## Cr3P4O14 (#14)
HSE06 results
calculated bandgap energy: 0.46 eV

## CsSbPoO6 (#74)
r2SCAN results
average partial charge on cesium by Bader partitioning: 0.91 e
average partial charge on antimony by Bader partitioning: 3.13 e
average partial charge on polonium by Bader partitioning: 3.05 e
average partial charge on oxygen by Bader partitioning: -1.18 e

## AuIrBa4 (#140)
r2SCAN results
average partial charge on barium by Bader partitioning: 0.99 e
average partial charge on iridium by Bader partitioning: -2.22 e
average partial charge on gold by Bader partitioning: -1.76 e

## CuDy2Ge6 (#38)
r2SCAN results
perceptual lightness L*: 83
CIELAB red-green coordinate a*: 0.00
b* coordinate in CIELAB colour space: 2
CIELAB chroma: 2

## Cr4Cs2O13 (#14)
r2SCAN results
shortest Cr–O distance: 1.57 Å
shortest Cs–O distance: 3.07 Å

## RbCs3OCl2 (#71)
r2SCAN+rVV10 results
effective mass of holes in the b direction: 0.33 m0
m*h,a: 17 m0

## KAg3F4 (Pm-3n)
r2SCAN results
formation energy per atom: -1.55 eV per atom

## CuIr2Ru (#123)
r2SCAN results
formation energy per atom: 0.04 eV per atom

## Sr2Al2Ge3 (C2/m)
r2SCAN results
Re εr at 633 nm wavelength: 13
Im(ε) at 633 nm: 11

## CaLaIn2 (P4/mmm)
r2SCAN results
EFG tensor eigenvalue Vzz for Ca: -0.08 ×10²¹ V/m²
EFG asymmetry parameter η at the Ca site: 0.00
Ca quadrupolar coupling magnitude: 0.079 MHz
position of the highest-frequency peak in the calcium NQR spectrum: 0.017 MHz
EFG tensor eigenvalue Vzz for La: -0.73 ×10²¹ V/m²
EFG asymmetry parameter η at the La site: 0.00

## ZnCu2La3 (#123)
r2SCAN results
EFG tensor eigenvalue Vzz for Cu: -0.09 ×10²¹ V/m²
EFG asymmetry parameter η at the Cu site: 0.00
Cu quadrupolar coupling magnitude: 0.504 MHz
position of the highest-frequency peak in the copper NQR spectrum: 0.252 MHz
EFG tensor eigenvalue Vzz for Zn: 0.04 ×10²¹ V/m²

## Pt3RhMg (#63)
r2SCAN results
N(EF): 0.73 per eV per atom

## NpTl2CsI8 (#2)
r2SCAN+U results
neptunium site moment: 3.17 Bohr magnetons

## Ga2AuMg2 (#12)
r2SCAN results
calculated bandgap energy: 0.00 eV

## Pd4Mg7La3 (#12)
r2SCAN results
N(EF): 0.60 per eV per atom

## Tl3Sb2AsTe6 (#12)
HSE06 results
calculated minimum direct band gap: 0.41 eV
calculated Eg (with SOC): 0.15 eV
calculated spin-orbit-corrected direct band-gap energy: 0.15 eV

## Au2PdSc8 (#12)
r2SCAN results
elastic shear modulus: 38.5 GPa
Young's modulus (Y): 99.7 GPa
Poisson's ratio: 0.30
density ρ: 6.04 g/cm^3
bulk modulus (K): 80.7 GPa
universal anisotropy index A^U: 0.51

## ZnFe5Ti4 (#123)
r2SCAN results
absorption cross section per unit volume of a small sphere in water from 400 to 700 nm: 13 μm²/μm³
absorption cross section per unit volume of a small sphere in water from 700 to 1350 nm: 6.5 μm²/μm³

## Ga2AgS4 (#111)
r2SCAN results
ωp: 2.47 eV
√⟨v_F²⟩: 2.99 ×10⁵ m/s
ρλ: 25.5 ×10⁻¹⁶ Ω m²
smallest intraband plasma frequency: 1.09 eV
highest plasma frequency ωp in any direction: 2.92 eV
best-axis ρλ: 18.9 ×10⁻¹⁶ Ω m²

## UKBr5 (#15)
r2SCAN+U results
U spin moment magnitude (with SOC): 1.82 Bohr magnetons

## PdZnLa2O6 (#14)
r2SCAN results
pressure coefficient of the band gap dE_g/dP: 19.8 meV/GPa
calculated band-gap deformation potential dE_g/d ln V: -3.13 eV
calculated logarithmic volume derivative of the minimum direct bandgap: -3.17 eV
bulk modulus (K): 158 GPa

## CoCdLiF6 (#15)
r2SCAN+U results
total magnetic moment per atom: 0.00 μB/atom

## IrNiTe4 (#10)
r2SCAN+rVV10 results
average partial charge on nickel by Bader partitioning: 0.07 e
average partial charge on iridium by Bader partitioning: -0.40 e
average partial charge on tellurium by Bader partitioning: 0.08 e

## Bi2NbZr6 (#189)
r2SCAN results
absorption cross section per unit volume of a small sphere in water from 400 to 700 nm: 14 μm²/μm³
absorption cross section per unit volume of a small sphere in water from 700 to 1350 nm: 4.3 μm²/μm³